DFT results

formula & space group & case & theory & remark & result \\
\hline
wurtzite ZnO & P63mc & interstitial Pt, with the pure elements as reservoirs & r2SCAN with HSE06 band edges & a lower state may be missing; not checked against measurements & formation energy (EF = Eg/2) 4.03 eV; thermodynamically stable charge state at EF = E_VBM + Eg/2 1 e \\
rhombohedral Bi2Se3 & R-3m, rhombohedral & C(i), chemical potentials referenced to the elemental phases & rev-vdW-DF2 with HSE06 band edges & a lower state may be missing; not checked against measurements & formation energy (EF = Eg/2) 3.88 eV; thermodynamically stable charge state at EF = E_VBM + Eg/2 2 e \\
monoclinic As2Se3 & P21/c & Pt on As's site, on the 4e site with 3 Se neighbours at a mean 2.42 Å, in the growth that favours it most, with chemical potentials relative to the elements of -1.24 eV for Pt and -0.28 eV for As & r2SCAN+rVV10 with HSE06 band edges & not checked against measurements & formation energy (EF = Eg/2) 1.98 eV \\
tetragonal ZnMgSe2 & P-4m2, tetragonal & Er(Zn), ordered alloy, elemental reference states for all atomic chemical potentials & HSE & the guest's 4f shell is frozen; not checked against measurements & formation energy (EF = Eg/2) -1.95 eV; thermodynamically stable charge state at EF = E_VBM + Eg/2 1 e; charge-state +1 formation energy (EF at the VB maximum) -3.42 eV \\
cubic CdMg3Te4 & P-43m, cubic & Pd(Cd), ordered alloy, elemental reference states for all atomic chemical potentials & HSE & a hybrid suits this metal reservoir poorly; not checked against measurements & formation energy (EF = Eg/2) 1.69 eV; thermodynamically stable charge state at EF = E_VBM + Eg/2 -1 e; charge-state +1 formation energy (EF at the VB maximum) 1.46 eV; charge-state 0 formation energy (EF at the VB maximum) 1.82 eV; charge-state -1 formation energy (EF at the VB maximum) 3.06 eV; charge-state -2 formation energy (EF at the VB maximum) 5.49 eV \\
cubic AlGa3P4 & P-43m, cubic & Sn(Al), ordered alloy, elemental reference states for all atomic chemical potentials & HSE & not checked against measurements & formation energy (EF = Eg/2) 1.69 eV; thermodynamically stable charge state at EF = E_VBM + Eg/2 1 e; charge-state +1 formation energy (EF at the VB maximum) 0.55 eV \\
rock-salt PbSe & Fm-3m, cubic & Au(i), chemical potentials referenced to the elemental phases & rev-vdW-DF2 with HSE06 band edges & a lower state may be missing; not checked against measurements & formation energy (EF = Eg/2) 1.45 eV; thermodynamically stable charge state at EF = E_VBM + Eg/2 1 e \\
α-TeO2 & P41212 & Ag on Te's site, with the pure elements as reservoirs & rev-vdW-DF2 with HSE06 band edges & not checked against measurements & formation energy (EF = Eg/2) 2.81 eV; thermodynamically stable charge state at EF = E_VBM + Eg/2 -2 e \\